DFT results

DFT-r2SCAN gives Al$_5$Se$_8$ (F$\bar{4}$3m) a Re ε$_r$ at 633 nm wavelength of 4.9 and an ε″(633 nm) of 0.15.
DFT-r2SCAN gives TlRb$_2$AsF$_6$ (R3) a calculated E$_g$^dir of 4.86 eV and a calculated band gap with SOC of 4.36 eV.
DFT-r2SCAN predicts that PtPd$_3$Sc$_4$ (R$\bar{3}$m) has a mean ε2 over 800–2500 nm (interband only, no Drude term) of 13.
r²SCAN+U gives CeBaCl$_5$ (C2/c) a calculated E$_g$^dir of 1.95 eV.